First-principles data

Task: estimate the WC result for a neutral Se vacancy (site 1 of 6) in Cd7Se6Te in R3m (42-atom cell, from the pure elements) (remark: doubtful: it includes the strain energy of another functional's geometry).
Answer: energy of formation 2.74 eV

Task: estimate the BEEF-vdW result for the (001) face of TiPd2 in I4/mmm (8.6 Å thin film) (remark: doubtful: it includes the strain energy of another functional's geometry).
Answer: γ_surf 1.53 J/m²